Computed values

compound & symmetry & system & functional & remark & result \\
\hline
ZrNbRu₂ & P4/mmm & neutral Nb-on-Ru antisite defect, 32 atoms/cell & DFT-HSE06 & - & density of states within about 0.4 eV of the Fermi level 0.467 states/eV per atom \\
CsLaCdTe₃ & Cmcm & neutral La monovacancy, 36-site supercell, all Δμ = 0 relative to the elemental phases & DFT-r2SCAN & - & formation energy 7.34 eV \\
Cd₅S₂Se₃ & C2 & - & sX-LDA & - & theoretical smallest direct gap 1.373 eV \\
Ti₂GeN & P6₃/mmc & - & MN15-L & - & density of states within about 0.4 eV of the Fermi level 0.473 states/eV per atom \\
CoVO₄ & C2/m & Hf substituting for vanadium, substituted fraction x = 1/6 & r2SCAN+rVV10 & doubtful: the run may have ended in a false, metastable or unconverged electronic or spin state & net spin moment of the cell 3 μB; largest spin moment on one atom 1.677 μB \\
SiGeC₃ & Cm & - & DFT-r2SCAN & - & mean electron effective mass 0.36 m_e \\
BaZnSe₂ & P4₂/m & - & DFT-PBEsol & - & bulk modulus 27 GPa \\
CrTi₂ZrN₄ & R3m & C substituting for N (next to 3 Cr and 3 Ti), substituted fraction x = 1/16 & DFT-r2SCAN & - & density of states within about 0.4 eV of the Fermi level 0.312 states/eV per atom; spin polarisation near the Fermi level -13.40 %; net spin moment of the cell 8.839 μB; largest spin moment on one atom 2.414 μB \\
CaLaIr₄P₄ & P4/mmm & - & DFT-r2SCAN & - & volume 17.0 Å³/atom \\
Ga₃SiCN₃ & Pm & - & DFT-HSE06 & - & theoretical widest gap near the Fermi level 3.843 eV; theoretical gap between filled and empty levels 3.843 eV \\
Zr₂VCo₃ & P6₃/mmc & - & SevenNet-l3i5 (machine-learned potential) & - & bulk modulus 164 GPa \\
Cu5In & Cmmm & (100) surface, 3.8 Å film & vdW-DF-C09 & - & work function 4.44 eV \\
(11-20) YAuSi surface & P6₃mc & 10.6 Å thick & optB88-vdW & - & density of states within about 0.2 eV of the Fermi level 0.306 states/eV per atom \\
SrSnF6 & Fm-3m & - & DFT (LDA) & - & mean electron effective mass 0.69 m_e \\
Ni₂AlGe₃ & C222₁ & - & DFT-r2SCAN & - & volume 14.3 Å³/atom \\
(010) URuB₄ surface & Cmmm & 14.0 Å thick & DFT-r2SCAN & - & surface energy 2.91 J/m2 \\